DFT-r2SCAN run on ScNpTiO6 [P42nm, tetragonal] finished: nearest neighbours (Ti–O) = 1.89 Å, nearest neighbours (Sc–O) = 2.08 Å, nearest neighbours (Np–O) = 2.11 Å
DFT-r2SCAN run on LaRh2Al3 [Cmcm, orthorhombic] finished: nearest neighbours (Rh–Al) = 2.46 Å, nearest neighbours (La–Al) = 3.17 Å
DFT-r2SCAN run on CaMg2Ni [Cmcm, orthorhombic] finished: elastic constant (C44) = 22.5 GPa, elastic constant (C55) = 28.9 GPa, elastic constant (C66) = 28.9 GPa
DFT-r2SCAN run on Sr2Zn3Ga5 [Ibam, orthorhombic] finished: volume = 20.2 Å³ per atom